Simulation summary

r²SCAN+D4 predicts that rhombohedral Bi3Po2Te2 [R-3m, #166] has a ρ_calc of 8.68 g/cm3, an energy above the lowest-energy combination of other phases of 48 meV per atom and a DOS at the Fermi level of 0.49 per eV per atom.
rev-vdW-DF2 gives rhombohedral Tl3BiO3 [R3m, #160] a ρ_calc of 9.86 g/cm3.
r²SCAN gives monoclinic CsInSb2As2 [C2, #5] a ρ_calc of 4.78 g/cm3, an energy above the lowest-energy combination of other phases of 18 meV per atom and a cohesive energy per atom of 2.69 eV/atom.
r²SCAN predicts that monoclinic Sr3MgGe2O8 [C2/c, #15] has a ρ_calc of 4.91 g/cm3 and a cohesive energy per atom of 5.39 eV/atom.
r²SCAN gives CaLaO(O2)F [Cm] a ρ_calc of 4.75 g/cm3, an energy above the lowest-energy combination of other phases of 23 meV per atom and a cohesive energy per atom of 5.72 eV/atom.
r²SCAN predicts that β-hafnium (NSP calculation) has a ρ_calc of 13.44 g/cm3, a cohesive energy per atom of 6.22 eV/atom and a DOS at the Fermi level of 1.782 per eV per atom. When Hf (P63/mmc) is measured, the cohesive energy is 619 kJ/mol (0 K). When Hf (bcc, Im-3m) is measured, the density is 12.61 g/cm³ (2273 K).
r²SCAN predicts that hexagonal BaTc3N6 [P-62m, #189] has a ρ_calc of 6.15 g/cm3, a cohesive energy per atom of 5.29 eV/atom and a DOS at the Fermi level of 0.245 per eV per atom.
r²SCAN+rVV10 predicts that In3Se2S2 [R-3m] has a ρ_calc of 5.67 g/cm3, an energy above the lowest-energy combination of other phases of 44 meV per atom, a cohesive energy per atom of 3.46 eV/atom and a DOS at the Fermi level of 0.14 per eV per atom.
GGA-PBEsol predicts that tetragonal MgPd5Te2 [I4/mmm, #139] has a ρ_calc of 8.80 g/cm3, an energy above the lowest-energy combination of other phases of 36 meV per atom and a DOS at the Fermi level of 0.63 per eV per atom.
r²SCAN gives stage-1 LiC6 a ρ_calc of 2.22 g/cm3, an energy above the lowest-energy combination of other phases of 2 meV per atom, a cohesive energy per atom of 6.78 eV/atom and a DOS at the Fermi level of 0.16 per eV per atom.
r²SCAN+rVV10 gives tetragonal LiBiGeS4 [P4/nnc, #126] a ρ_calc of 4.39 g/cm3, an energy above the lowest-energy combination of other phases of 54 meV per atom and a cohesive energy per atom of 3.57 eV/atom.
r²SCAN predicts that tetragonal Pb4MgS5 [I4/m, #87] has a ρ_calc of 6.71 g/cm3, an energy above the lowest-energy combination of other phases of 40 meV per atom and a cohesive energy per atom of 3.60 eV/atom.
r²SCAN gives tetragonal Ca5Ga2O3N2 [I4/mmm, #139] a ρ_calc of 3.90 g/cm3, an energy above the lowest-energy combination of other phases of 13 meV per atom, a cohesive energy per atom of 4.88 eV/atom and a DOS at the Fermi level of 0.07 per eV per atom.
r²SCAN+rVV10 predicts that orthorhombic AlGe8Sb [Pmn21, #31] has a ρ_calc of 5.08 g/cm3, an energy above the lowest-energy combination of other phases of 29 meV per atom and a cohesive energy per atom of 3.92 eV/atom.
r²SCAN+U predicts that ramsdellite manganese dioxide [Pnma, #62] has a ρ_calc of 4.83 g/cm3 and an energy above the lowest-energy combination of other phases of -67 meV per atom. Experimentally, it has a density of 4.83 g/cm³ (ramsdellite, measured specific gravity).
r²SCAN+rVV10 gives higher manganese silicide Mn4Si7 a ρ_calc of 5.42 g/cm3, an energy above the lowest-energy combination of other phases of 18 meV per atom and a cohesive energy per atom of 4.60 eV/atom. Experimentally, it has a density of 5.186 g/cm³ (tetragonal Mn4Si7 type).